[LAK on r2SCAN geometries] amorphous InGaZnO4, O atom (bonded to 2 Ga and 1 Zn at 1.82 to 1.99 Å), defect-free, quenched sample 1 (remark: such values missed their lab check; a learned potential made the glass): ¹⁷O C_Q = 4.95 MHz